When the (11-20) surface of hcp Pt (P63/mmc) (6.9 Å film) is calculated with DFT-PBE, the mean nearest-neighbor separation is 2.607 angstrom, the slab thickness d between the centres of the outermost atoms is 5.194 angstrom and the shortest nearest-neighbor distance is 2.597 angstrom.
We ran DFT (LDA) on a (110) slab of AlInSc3N5 (I4mm) (8.8 Å film) and found that its VBM depth below vacuum is 4.12 eV.
We ran DFT-PBEsol on La substituting for Sr in a sheet of Sr2CuO2I2 (12.5% La) and found that its density of states N(E) averaged over approximately EF ± 0.4 eV is 0.102 states/eV per atom.
When a (100) slab of NbTaN (P4/nmm) (6.2 Å film) is calculated with DFT-PBE (remark: doubtful: it includes the strain energy of another functional's geometry), the surface formation energy is 2.40 J/m2.
We ran PBE+D2 on vanadium(IV) oxide(R) and found that its net spin moment is 0.33 μB/atom.
We ran DFT-PBE on the (11-20) surface of Cd2SSe (R3m) (4.3 Å film) and found that its surface formation energy is 0.24 J/m2.
When In3AlO6 (R3) is calculated with DFT (LDA), the atomic volume is 11.3 A^3/atom.
We ran DFT (r2SCAN) on GaN (R-3m) and found that its maximum phonon frequency at Γ (simulation cell) is 841.5 cm-1.
When a neutral Ge vacancy in rutile GeO2 (P42/mnm) (24-atom cell) is calculated with DFT (r2SCAN), the total spin magnetic moment of the cell is 4 μ_B and the largest local spin magnetic moment μ_spin is 0.498 μ_B.
We ran PBE+D3(BJ) on a neutral Sn antisite on the Se site (Sn_Se) (site 2 of 3) in SnHfSSe3 (P3m1) (24-atom cell, from the pure elements) and found that its formation enthalpy is 2.57 eV.
We ran WC on a slab model of the (110) surface of Al2RhRu (about 10 Å thick) and found that its density of states N(E) averaged over approximately EF ± 0.2 eV is 0.594 states/eV per atom.
When wolframite-type ScNbO4 (P2/c) is calculated with DFT-PBEsol, the Nb–neighbour distance averaged over the 6 closest atoms is 2.002 angstrom.
When In3AlS6 (R3) is calculated with DFT-PBEsol, the reciprocal of the direction-averaged inverse hole effective mass is 0.669 m_0.
We ran SevenNet-0 (machine-learned potential) on PbTiSrBaO6 (Pmm2) and found that its G_VRH is 51.38 GPa, its E_Hill is 129.5 GPa, its maximum phonon frequency at Γ (simulation cell) is 688.2 cm-1, its Voigt-Reuss-Hill Poisson ratio ν_VRH is 0.261, its aggregate compressional wave velocity VP is 4.950 km s⁻¹ and its S-wave velocity of the polycrystalline material is 2.817 km s⁻¹.
We ran DFT-PBEsol on a (001) slab of tetragonal caesium superoxide (14.3 Å film) and found that its mean nearest-neighbor separation is 1.845 angstrom, its slab thickness d between the centres of the outermost atoms is 11.93 angstrom and its shortest nearest-neighbor distance is 1.340 angstrom.
When Cd2CaC3N6 (C2/m) is calculated with rev-vdW-DF2, the atomic volume is 13.9 A^3/atom.
We ran rev-vdW-DF2 on neutral interstitial W (W_i) in tungsten(IV) oxide (P6_3/mmc) (24-atom cell) (remark: doubtful) and found that its total spin magnetic moment of the cell is 0.361 μ_B and its largest local spin magnetic moment μ_spin is 0.593 μ_B.
We ran r2SCAN+D3(BJ) on a Ti atom occupying a Hf lattice site (Ti_Hf) in ZrHfSe2Te2 (P-3m1) (1 in 4) and found that its ΔE_sub is 0.47 eV.
When VTaF (Cm) is calculated with DFT-PBEsol, the density of states N(E) averaged over approximately EF ± 0.2 eV is 0.508 states/eV per atom and the average Fermi velocity is 3.785 10⁵ m/s.
When a (110) slab of chalcopyrite SnMgAs2 (10.8 Å film) is calculated with DFT-PBEsol, the surface formation energy is 0.63 J/m2.
We ran r2SCAN+rVV10 on a 2D sheet of Sn2TiS4Se2 (Cm) (1 layer) (remark: doubtful) and found that its electron affinity χ is 5.82 eV.
When a (100) slab of Bi4AuSn4Cu (C2) (13.2 Å film) is calculated with PBE+D3(BJ), the density of states N(E) averaged over approximately EF ± 0.2 eV is 0.450 states/eV per atom.
When a (11-20) slab of Mo2MnMgN4 (P-3m1) (5.7 Å film) is calculated with DFT-PBEsol, the mean nearest-neighbor separation is 2.002 angstrom, the slab thickness d between the centres of the outermost atoms is 4.252 angstrom and the shortest nearest-neighbor distance is 1.924 angstrom.
We ran WC on Ge4Bi3SbSe10 (Pm) (remark: doubtful: it includes the strain energy of another functional's geometry) and found that its formation energy referenced to the Cm phases of Ge2Sb2Se5 and Ge2Bi2Se5 is 1.428 meV/atom.